Calculated properties

wurtzite aluminum nitride [P63mc, #186], carbon incorporated on the nitrogen sublattice adjacent to germanium incorporated on the aluminum sublattice, charge +1, spin 1/2, about Cs symmetry, nucleus: N with 4 Al at 1.86 to 1.91 Å, 3.15 Å from the atom with the most spin, mean of 2 alike / DD-PBE0 on HSE06 geometries (remark: the sign means little, as η is near 1) / ¹⁴N quadrupole coupling constant e²qQ/h: 0.16 MHz
bilayer of SnSSe (S-Sn-Se from the bottom) in AbC BcA stacking, stacking notation starts at the bottom, capitals mark anions / rev-vdW-DF2 with spin-orbit coupling (remark: not checked against measurements) / Γ-point valence band edge referenced to the upper vacuum level: -5.765 eV / layer 1 contribution to the VBM (layers counted from the bottom): 100 % / layer 2 contribution to the VBM (layers counted from the bottom): 0.00 % / conduction band edge at M with respect to the vacuum level above the slab: -5.440 eV / contribution of layer 1 from the bottom to the conduction band minimum: 22 % / contribution of layer 2 from the bottom to the conduction band minimum: 78 %
adsorbed AlH3(N(CH3)3) on RhAl(110) with mixed Al/Rh termination and a precoverage of 3.0 PF3 per nm², 1.01 nm² surface supercell / rev-vdW-DF2 / longest Al–H bond in the adsorbed species: 1.93 Å
Al(C2H5)2(dmap)* → Al(C2H5)2* + dmap* over the Al-terminated NiAl(100) slab, dmap: 1-dimethylamino-2-propoxide / rev-vdW-DF2 (remark: this method puts whole depositions too far uphill) / ΔE_rxn (species adsorbed separately): -0.24 eV